Calculated properties

HSE06 with spin–orbit coupling gives electrons in ScAl(BO3)2 (space group R-3) a Seebeck coefficient (1e+18 cm⁻³ doping, 900 K) of -849 μV K⁻¹, a Seebeck coefficient (1e+19 cm⁻³ doping, 900 K) of -651 μV K⁻¹, a Seebeck coefficient (1e+20 cm⁻³ doping, 900 K) of -453 μV K⁻¹ and a Seebeck coefficient (1e+21 cm⁻³ doping, 900 K) of -256 μV K⁻¹.

r2SCAN with spin–orbit coupling predicts that holes in AgCd₂GaS₄ (space group I-42m) has a Seebeck coefficient (1e+18 cm⁻³ doping, 900 K) of 795 μV K⁻¹, a Seebeck coefficient (1e+19 cm⁻³ doping, 900 K) of 598 μV K⁻¹, a Seebeck coefficient (1e+20 cm⁻³ doping, 900 K) of 401 μV K⁻¹ and a Seebeck coefficient (1e+21 cm⁻³ doping, 900 K) of 209 μV K⁻¹.

r2SCAN with spin–orbit coupling gives holes in La2OTe2 (space group Ibam) (remark: The undoped crystal's own electrons and holes change the coefficient by 10 μV/K or more up to 10¹⁸ per cm³ at 600 K and up to 10¹⁹ at 900 K, and the second set's often at heavier doping and lower temperature too. Those values, of which some even have their sign reversed, hang on the gap, and on giving electrons and holes the same relaxation time. r2SCAN usually makes a gap too narrow. HSE06 gives these bands a gap of 0.59 eV) a Seebeck coefficient (1e+18 cm⁻³ doping, 900 K) of -15 μV K⁻¹, a Seebeck coefficient (1e+19 cm⁻³ doping, 900 K) of 229 μV K⁻¹, a Seebeck coefficient (1e+20 cm⁻³ doping, 900 K) of 193 μV K⁻¹ and a Seebeck coefficient (1e+21 cm⁻³ doping, 900 K) of 80 μV K⁻¹.

HSE06 with spin–orbit coupling predicts that n-type conduction in Cu₂ZnSnSe₂S₂ (space group Fmm2) has a Seebeck coefficient (1e+18 cm⁻³ doping, 900 K) of -399 μV K⁻¹, a Seebeck coefficient (1e+19 cm⁻³ doping, 900 K) of -232 μV K⁻¹ and a Seebeck coefficient (1e+20 cm⁻³ doping, 900 K) of -129 μV K⁻¹.